Computed values

HfSn2S6 (No. 162), isolated sheet, layer number N = 1 by HISS → theoretical lowest direct band-gap energy E_dir 2.541 eV
LuCuAs2(100) slab (No. 129), 9.5 Å slab by DFT-PBEsol → E_surf 1.3 J/m²
Fe3Si4 (No. 12) by r²SCAN+rVV10 → E_form -0.1 eV per atom
TaNb2MoC2 (P3m1) by rev-vdW-DF2 → density of electronic states g(E) within roughly 0.4 eV on either side of the Fermi level 0.391 states/eV per atom
RuPtNi2Al4 (P4/mmm), Ag substituting for Pt, 1 in 4 by DFT-PBEsol → density of electronic states g(E) within roughly 0.4 eV on either side of the Fermi level 0.402 states/eV per atom
Ta6W5Ru(001) slab (No. 71), 20.3 Å slab by AM05 (remark: doubtful) → density of electronic states g(E) within roughly 0.2 eV on either side of the Fermi level 0.617 states/eV per atom
CoGe2(100) slab (No. 12), 14.4 Å slab by SOGGA → vacuum work function 4.5 eV
Cu2HgGeS3Te(010) slab (No. 8), 4.0 Å slab by HISS+SOC → theoretical lowest direct band-gap energy E_dir 2.586 eV
La3In2Ga2 (No. 12) by BEEF-vdW (remark: doubtful: it includes the strain energy of another functional's geometry) → E_form -0.5 eV per atom
HgZnSe2, (100)-oriented film, ~11 Å slab cut parallel to the {10-10} planes of the hexagonal parent structure by DFT-PBEsol → unit-cell parameter a 6.809 Å, length of lattice vector b 8.311 Å, average distance from each atom to its closest neighbor 2.450 Å, thickness excluding van der Waals radii 8.911 Å
D019 Ti3In (No. 194), point defect Nb_In, substituted fraction x = 1/6 by DFT-r2SCAN → unit-cell parameter a 5.895 Å, unit cell dimension c 4.777 Å, average distance from the dopant site to its 12 nearest neighbors 2.903 Å, ΔV/V (per-atom volumes) -0.015 %
Hf2SiGeO8 (I-4m2) by DFT-PBEsol → average ε∞ 4.123, direction-averaged n(0) 2.031, extraordinary minus ordinary refractive index 0.088
SrPdSi3 (I4mm), (100) surface, 8.5 Å film by DFT-HSE06 → theoretical band gap Eg 0.0 eV
Cd2SiGeP2As2 (No. 1) by DFT-PBEsol → V/N 23 Å³/atom
HfTi3C2N2 (No. 12) by DFT-PBEsol → density of electronic states g(E) within roughly 0.4 eV on either side of the Fermi level 0.328 states/eV per atom
Hg3Zn5SSe7 (Pm), neutral Zn vacancy (site 4 of 5), 32-atom cell by DFT-r2SCAN → mean outward displacement of first-shell atoms from the defect site -0.117 Å, largest host-atom relaxation distance 0.171 Å
La3Rh2 (No. 148), neutral point defect v_La (14-fold site), supercell of 30 atoms by WC → density of electronic states g(E) within roughly 0.4 eV on either side of the Fermi level 0.745 states/eV per atom
ZnCd3Hg6S4Te6 (Pm) by Stillinger-Weber (force field) → bulk modulus B0 50 GPa
CaHf3N4 (No. 194), neutral point defect Hf_i, supercell of 48 atoms by DFT-r2SCAN → largest host-atom relaxation distance 1.839 Å
Sc2Ir3Ga (P-3m1) by PET-MAD-S 1.6 (machine-learned potential) (remark: without LO-TO splitting) → highest Γ-point phonon frequency 302 cm^-1
L12 Pt3Ag (Pm-3m), Pb substituting for Ag, 12.5% Pb by DFT-PBEsol → density of electronic states g(E) within roughly 0.4 eV on either side of the Fermi level 0.866 states/eV per atom
Sr2V2O7 (No. 12), point defect Nb_V, substituted fraction x = 1/6 by DFT-PBEsol (remark: doubtful: two programs disagree under PBEsol) → substitution energy E_sub -0.4 eV
VMn5Ga4 (P4/mmm), (110) surface, 8.0 Å film by PET-OMat-S (machine-learned potential) → E_surf 1.4 J/m²
BaRh2Sb (No. 166), point defect Ge_Sb, substituted fraction x = 1/8 by r²SCAN+rVV10 → density of electronic states g(E) within roughly 0.4 eV on either side of the Fermi level 0.447 states/eV per atom
LaIr2GeP(100) slab (No. 129), 6.2 Å slab by DFT-HSE06 (remark: doubtful: it includes the strain energy of another functional's geometry) → E_surf 1.3 J/m²
CoPdNi3 (Cm) by EAM (force field) → bulk modulus B0 162 GPa
C8N4H24BrCl (No. 4) by DFT-HSE06 (remark: doubtful: it includes the strain energy of another functional's geometry) → mixing energy relative to C4N2H12Br and C4N2H12Cl in the P21/c structure 0.230 meV per atom
HfNi4P2 (No. 136) by DFT-r2SCAN → V/N 12 Å³/atom
Na3Ba3PBi2 (P-62m), (10-10) surface, 14.5 Å film by MACE-MPA-0 (machine-learned potential) → E_surf 0.5 J/m²
Zr4N3(100) slab (No. 139), 11.4 Å slab by r²SCAN+D3(BJ) → density of electronic states g(E) within roughly 0.2 eV on either side of the Fermi level 0.468 states/eV per atom
SrPd2SnAs (No. 129), neutral point defect v_Sn, supercell of 30 atoms by DFT-r2SCAN → mean outward displacement of first-shell atoms from the defect site -0.213 Å, largest host-atom relaxation distance 0.319 Å
CdZn4O5(100) slab (No. 82), 7.3 Å slab by r²SCAN+D4 → E_surf 1.7 J/m²